TaW3 (space group P4/mmm, #123) / DFT-r2SCAN / V/N 16.3 Å^3/atom
NbW (space group P4/nmm, #129) / rSCAN / V/N 16.8 Å^3/atom
TiV3 (space group Fm-3m, #225) / PET-MAD-S 1.6 (machine-learned potential) / V/N 14.2 Å^3/atom
Mg2LaNbO6 (space group R3) / DFT-PBEsol / V/N 11.9 Å^3/atom
SnCO2Cl (space group C2/m, #12) / SevenNet-0 (machine-learned potential) / V/N 19.5 Å^3/atom
NiCu2 (space group I4/mmm, #139), -0.8% uniaxial strain along [110] / optPBE-vdW / V/N 11.7 Å^3/atom
Ba2Sr2CuPdO4Se2 (space group I-4m2) / DFT-PBEsol / V/N 19.0 Å^3/atom
Pt2Ag (space group P-3m1, #164) / AM05 / V/N 15.3 Å^3/atom
Sn2GeSi (space group Pmm2), -0.75% uniaxial strain along [010] / rMS-RPBEl / V/N 28.1 Å^3/atom
NbSnS4 (space group C2/m) / rVV10 / V/N 22.4 Å^3/atom
TiIrGeSi (space group P4mm, #99) / PET-OMat-S (machine-learned potential) / V/N 14.8 Å^3/atom
Sn2OFBr (space group Cmme, #67) / DFT-r2SCAN / V/N 20.5 Å^3/atom